{"formula": "cubic CuH3NCl", "sg": "I213, #199", "case": "neutral hydrogen vacancy, 48 atoms per supercell, pure elements as reference", "xc": "PBEsol", "energy of formation [eV]": 1.63}
{"formula": "LaYAuZn", "sg": "F-43m", "case": "neutral Au-on-Zn antisite, 32-atom cell, from the pure elements", "xc": "r2SCAN", "energy of formation [eV]": -1.14}
{"formula": "Mg2ScTi3S8", "sg": "R-3m", "case": "neutral Sc-on-Ti antisite, 28-atom cell, from the pure elements", "xc": "HSE06", "remark": "doubtful: it includes the strain energy of another functional's geometry", "energy of formation [eV]": -1.81}
{"formula": "monoclinic barium palladium bismuth antimonide BaPdBiSb", "sg": "P21/m, #11", "case": "neutral palladium vacancy, 32 atoms per supercell, pure elements as reference", "xc": "MACE-MPA-0 (machine-learned potential)", "energy of formation [eV]": 0.97}
{"formula": "trigonal hafnium tin platinum sulfide HfSn2PtS8", "sg": "P3m1, #156", "case": "neutral tin vacancy (site 1 of 2), 36 atoms per supercell, pure elements as reference", "xc": "SevenNet-l3i5 (machine-learned potential)", "remark": "doubtful: it includes the strain energy of another functional's geometry", "energy of formation [eV]": 3.05}
{"formula": "monoclinic Nb2PtS4Se2", "sg": "C2/m, #12", "case": "neutral platinum-on-sulfur antisite (next to 3 Nb), 27 atoms per supercell, pure elements as reference", "xc": "LDA", "remark": "doubtful: it includes the strain energy of another functional's geometry", "energy of formation [eV]": 2.37}
{"formula": "monoclinic Si4C", "sg": "C2/m, #12", "case": "neutral carbon vacancy, supercell of 30 atoms, under silicon-rich conditions", "xc": "PET-MAD-S 1.6 (machine-learned potential)", "energy of formation [eV]": 1.23}
{"formula": "tetragonal Sr3CaAg4 intermetallic", "sg": "P4/mmm, #123", "case": "neutral strontium vacancy (site 2 of 3), 32 atoms per supercell, pure elements as reference", "xc": "r2SCAN", "energy of formation [eV]": 1.48}
{"formula": "triclinic Pt2Au13 intermetallic", "sg": "P-1, #2", "case": "neutral oxygen at an interstitial site, supercell of 30 atoms, under platinum-rich conditions", "xc": "r2SCAN", "energy of formation [eV]": 1.22}
{"formula": "rhombohedral titanium tantalum niobium carbide Ti2TaNbC3", "sg": "R3m, #160", "case": "neutral niobium self-interstitial, 28 atoms per supercell, pure elements as reference", "xc": "r2SCAN", "remark": "doubtful", "energy of formation [eV]": 5.14}
{"formula": "SrIr2Zn", "sg": "R-3m", "case": "neutral Zn vacancy, 32-atom cell, from the pure elements", "xc": "optPBE-vdW", "remark": "doubtful: it includes the strain energy of another functional's geometry", "energy of formation [eV]": 1.73}
{"formula": "orthorhombic AlIn3As2Sb2", "sg": "Fmm2, #42", "case": "neutral arsenic-on-aluminum antisite, 32 atoms per supercell, pure elements as reference", "xc": "r2SCAN+D3(BJ)", "energy of formation [eV]": 2.02}